Calculated properties

Formula; Case; Method; Remark; net Pt gain per ALD cycle at a substrate temperature of 300 °C [atoms/nm²]; net Si gain per ALD cycle at a substrate temperature of 300 °C [atoms/nm²]
PtSi thermal ALD (PtCl2(CO)2 → Si2H6 pulse sequence) on PtSi(011) (Si-terminated, b < a < c); doses: 10 Pa for 2 s then 100 Pa for 10 s, with 5 s purges; a mean-field microkinetic model on r2SCAN+rVV10//rev-vdW-DF2 (worse than guessing on published processes); "this model missed its lab check; growth from the precursor alone may be false; the model has no sink for the precursor's carbon, so any that stays limits growth; some by-products' volatility is assumed; saturation is unsure, as dense layers rebuild the surface; self-limited growth, with solid SiC favoured"; 3.0; 3.0